Computed values

| crystal | space group | case | method | remark | result |
|---|---|---|---|---|---|
| AlB2-type chromium diboride | P6/mmm, No. 191 | - | BEEF-vdW | doubtful | MAE per atom (> 0 for easy axis) 0.038 meV per atom; magnetocrystalline anisotropy energy density (positive for an easy axis) 0.799 MJ/m³; mL (most magnetic element) -0.022 μB |
| CdCo4Pt5 | P4/mmm, No. 123 | - | DFT (PBEsol) | doubtful | MAE per atom (> 0 for easy axis) -0.125 meV per atom; magnetocrystalline anisotropy energy density (positive for an easy axis) -1.469 MJ/m³ |
| Co2Cu3Mo | P-6m2, No. 187 | at the lattice parameters of MoRu3Co2 | DFT-LDA | doubtful | MAE per atom (> 0 for easy axis) -0.141 meV per atom; magnetocrystalline anisotropy energy density (positive for an easy axis) -1.766 MJ/m³ |
| Au3Cr | Pm-3m, No. 221 | biaxially strained by -2% in the (001) plane | DFT-LDA | doubtful | MAE per atom (> 0 for easy axis) 0.107 meV per atom; magnetocrystalline anisotropy energy density (positive for an easy axis) 1.077 MJ/m³; strain-induced change in total energy 4.307 meV per atom |